{"formula": "NbV4B6", "sg": "#65", "case": "point defect Fe_V (site 2 of 2), 1 out of 16", "xc": "DFT-PBEsol", "a-axis lattice constant [angstrom]": 2.993, "lattice parameter b [angstrom]": 21.26, "unit-cell parameter c [angstrom]": 3.084, "avg. dopant–NN distance (7 neighbors) [angstrom]": 2.233, "relative change in mean atomic volume [%]": -0.425}
{"formula": "MgScNi", "sg": "Cmcm", "case": "(001) surface, 9.4 Å film", "xc": "DFT-r2SCAN", "E_vac − EF [eV]": 3.50}
{"formula": "HfZrAg", "sg": "#129", "xc": "DFT-r2SCAN", "formation energy per atom [eV per atom]": -0.03}
{"formula": "Ge4SiC", "sg": "#119", "case": "point defect Sb_Ge (next to 2 C and 2 Ge), 1 out of 20", "xc": "GFN1-xTB (tight binding)", "density of states within about 0.4 eV of the Fermi energy [states/eV per atom]": 0.238}
{"formula": "C2NH8Br", "sg": "#11", "case": "point defect Ge_N, 1 out of 4", "xc": "rMS-RPBEl", "total spin magnetic moment of the cell [μB]": 0.999, "maximum local spin moment [μB]": 0.228}
{"formula": "Co4Pt5Ni4", "sg": "I4/m", "case": "(101) surface, 10.2 Å film", "xc": "MACE-MPA-0 (machine-learned potential)", "specific surface energy [J m⁻²]": 2.29}
{"formula": "Ba4SO3", "sg": "#215", "xc": "DFT-r2SCAN", "CBM effective mass [m0]": 0.41}
{"formula": "Nb2RhS6", "sg": "#12", "xc": "r2SCAN+D3(BJ)", "average interlayer spacing [angstrom]": 5.875}